First-principles data

| Formula | System | Theory | Remark | Result |
|---|---|---|---|---|
| bond-breaking step that turns adsorbed CH3O into adsorbed HCHO plus hydrogen adatom on Hf/N-terminated HfN(100) | - | harmonic transition-state theory on rev-vdW-DF2 | this method missed its lab check on barriers | log10 of the forward rate constant in s⁻¹ at 200 °C -1.6; log10 of the forward rate constant in s⁻¹ at 300 °C 0.7; log10 of the forward rate constant in s⁻¹ at 400 °C 2.4; log10 of the reverse reaction rate per site in s⁻¹ at unit coverages and 300 °C 3.9 |
| reaction Ru(cyclo[C(CH(CH3)2)CHCHC(CH2)CHCH])(chd)* → Ru(chd)* + cyclo[C(CH(CH3)2)CHCHC(CH2)CHCH]* on Ru(0001) | chd: 1,3-cyclohexadiene | harmonic transition-state theory on r2SCAN+rVV10//rev-vdW-DF2 | the same calculation in rev-vdW-DF2 missed its lab check on barriers; an adsorbate's ring lies on the surface, and has nearly left its metal | log10 of the forward rate constant in s⁻¹ at 200 °C 3.2; log10 of the forward rate constant in s⁻¹ at 300 °C 4.9; log10 of the forward rate constant in s⁻¹ at 400 °C 6.1 |
| reaction Mo((CH3)3CN)2(N(CH3)2)2* → Mo(CH3C(CH2)(CH3)N)((CH3)3CN)(N(CH3)2)2* + H* on Mo(110) precovered with 5.7 CH3 per nm² | slab area 1.75 × 10⁻¹⁴ cm² per cell | harmonic transition-state theory on rev-vdW-DF2 | this method missed its lab check on clean surfaces' barriers; getting through the layer probably has a higher barrier; may be too fast, as any rise to the separated fragments isn't counted | log10 of the forward rate constant in s⁻¹ at 200 °C -3.0; log10 of the forward rate constant in s⁻¹ at 300 °C -1.6; log10 of the forward rate constant in s⁻¹ at 400 °C -0.5; log10 γ (reaction probability per gas-phase collision with the surface, no blocking by the layer, 300 °C) -13.7 |
| reaction ZrCp2Cl2* + AlCl3* → ZrCp2Cl* + AlCl4* on Al-terminated D023-ZrAl3(110) | - | harmonic transition-state theory on rev-vdW-DF2 | this method missed its lab check on barriers; a lower minimum lies just before the saddle; only an estimate, as no saddle converged; further bonds break past the saddle | log10 k_fwd (s⁻¹ per site, unit coverages) at 200 °C 7.6; log10 k_fwd (s⁻¹ per site, unit coverages) at 300 °C 8.4; log10 k_fwd (s⁻¹ per site, unit coverages) at 400 °C 9.0 |